First-principles data

| compound | case | functional | remark | quadrupole coupling C_Q of ¹⁷O [MHz] |
|---|---|---|---|---|
| am-InGaZnO4 | O atom (bonded to 2 Ga and 1 Zn; to 1 In, 2 Ga and 1 Zn without the defect; 2.62 Å from the defect) at an O vacancy (charge 0; the missing O was bonded to 2 Ga and 1 Zn; nearest metals Ga at 2.3 Å, Zn at 2.7 Å, Ga at 3.1 Å, Ga at 3.2 Å and Zn at 3.5 Å) | HSE06 on r²SCAN geometries | such values missed their lab check; a learned potential made the glass; includes a lasting rearrangement of the glass | 5.45 |